Calculated properties

| formula | symmetry | case | method | remark | result | lab value |
|---|---|---|---|---|---|---|
| CaHCl2 | P-1 | - | hybrid DFT (HSE06) | - | computed largest eigenvalue gap in the neighborhood of the Fermi level 7.393 eV; computed HOMO-LUMO energy gap ΔEHL 7.393 eV | - |
| Pb7Se3Te4 | Cm | H_i (q = 0) defect, 42-atom cell, from the pure elements | DFT-PBEsol | - | formation energy E_f 1.44 eV | - |
| beta-WO3 | Pbcn | Hf_W defect, 1 in 8 | hybrid DFT (HSE06) | - | computed HOMO-LUMO energy gap ΔEHL 0.000 eV | - |
| rhombohedral AlLaO3 | - | Zn_Al defect, 1 in 14 | hybrid DFT (HSE06) | - | computed largest eigenvalue gap in the neighborhood of the Fermi level 4.934 eV; computed HOMO-LUMO energy gap ΔEHL 0.379 eV; net spin magnetization integrated over the cell 1 Bohr magnetons; largest single-site spin moment (m_max) 0.125 Bohr magnetons | undoped AlLaO3 (perovskite, R-3c): band gap = 5.6 eV |
| Zn6Cu2Mn | C2/m | - | DFT-PBEsol | not the ground state; without LO-TO splitting | ω_max(Γ) 235 1/cm | - |
| Ni3Pt2Co (010) surface | Cm | 5.3 Å film | DFT (r2SCAN) | doubtful: the cells may differ in a second way, such as a distortion that only some of them made, so their differences needn't come from the stated change | slab thickness d between the centres of the outermost atoms 4.213 Å; minimum interatomic distance 2.260 Å | - |
| CdI2-type SiS2 | - | Rh_Si defect, 1 in 9 | rVV10 | - | substitution energy E_sub 0.13 eV | - |
| ZrTa2Ir2Ga2 | R-3m | neutral Ir vacancy, 28-atom cell | DFT-PBEsol | - | average DOS within approximately ±0.4 eV of the Fermi level 0.562 states/eV per atom | - |
| Sc2Ge2Te5 (010) surface | Cm | 11.7 Å film | PET-MAD-S 1.6 (machine-learned potential) | - | surface energy per unit area 0.18 J m⁻² | - |
| Cu2Rb2STe | Amm2 | N_S defect, 1 in 6 | DFT (LDA) | doubtful: it includes the strain energy of another functional's geometry | substitution energy E_sub 3.46 eV | - |
| SnAuPd2Sb | P3m1 | - | DFT-PBEsol | - | average DOS within approximately ±0.4 eV of the Fermi level 0.401 states/eV per atom | - |
| Ga4Cu3IrSr2 | P-4m2 | Ga_i (q = 0) defect, 30-atom cell, from the pure elements | hybrid DFT (HSE06) | doubtful: it includes the strain energy of another functional's geometry | formation energy E_f 1.32 eV | - |
| In4Se3S | - | 2D form | hybrid DFT (HSE06) | doubtful | E_vac − E_CBM 4.23 eV | - |
| AgCo2S4 | I41/amd | Pb_Ag defect, 1 in 4 | DFT (r2SCAN) | - | substitution energy E_sub -0.18 eV | - |
| PtS2Cl2 | C2/m | 2D form, 4 layers | DFT (LDA) | - | E_vac − E_CBM 6.26 eV | - |
| Al4Zr2C5 | R-3m | P substituting for C (next to 5 Al), 5% P | DFT (LDA) | - | average DOS within approximately ±0.4 eV of the Fermi level 0.135 states/eV per atom | - |